Computed values

Within r2SCAN meta-GGA, a two-dimensional structure of SnZrS₂Te₂ [#6] (1-layer) is found to have a density of electronic states g(E) within roughly 0.2 eV on either side of the Fermi level of 0.254 states/eV per atom. Zn₂Pt₃(110) [#123] (thickness t = 6.0 Å) was studied in DFT (PBEsol) (remark: doubtful), where its density of electronic states g(E) within roughly 0.2 eV on either side of the Fermi level equals 0.595 states/eV per atom. Co2NiSi3 [P-3m1] was studied in r2SCAN meta-GGA, where its density of electronic states g(E) within roughly 0.2 eV on either side of the Fermi level equals 0.424 states/eV per atom. Within HSE06 hybrid DFT, HfYP₂(11-20) [#166] (thickness t = 5.7 Å) is found to have a density of electronic states g(E) within roughly 0.2 eV on either side of the Fermi level of 0.277 states/eV per atom. Within DFT (PBEsol), the (010) surface of NbW2Mo3 [Cmmm] (14.2 Å film) is found to have a density of electronic states g(E) within roughly 0.2 eV on either side of the Fermi level of 0.978 states/eV per atom. The (10-10) surface of Po [R-3m] (12.4 Å film) was studied in HSE12, where its density of electronic states g(E) within roughly 0.2 eV on either side of the Fermi level equals 0.222 states/eV per atom. Within r2SCAN+rVV10, Al₅NiPd₄ [#123] is found to have a density of electronic states g(E) within roughly 0.2 eV on either side of the Fermi level of 0.310 states/eV per atom. Ga₂Ba₃(110) [#15] (thickness t = 18.4 Å) was studied in rev-vdW-DF2, where its density of electronic states g(E) within roughly 0.2 eV on either side of the Fermi level equals 0.772 states/eV per atom. Within HSE06 hybrid DFT, Al₅Ti(100) [#65] (thickness t = 7.9 Å) is found to have a density of electronic states g(E) within roughly 0.2 eV on either side of the Fermi level of 0.498 states/eV per atom. Within DFT (PBEsol), the (110) surface of Ti3MoRh2 [P4/mmm] (4.4 Å film) (remark: doubtful) is found to have a density of electronic states g(E) within roughly 0.2 eV on either side of the Fermi level of 1.213 states/eV per atom. Within HISS, the (010) surface of ScZr4In [Cmmm] (14.1 Å film) is found to have a density of electronic states g(E) within roughly 0.2 eV on either side of the Fermi level of 1.282 states/eV per atom. In₂IrLa(010) [#63] (thickness t = 15.3 Å) was studied in rev-vdW-DF2, where its density of electronic states g(E) within roughly 0.2 eV on either side of the Fermi level equals 0.566 states/eV per atom.